{"formula": "SiGe3O8", "sg": "P1", "xc": "HSE06 hybrid DFT", "calculated band-gap energy [eV]": 6.13}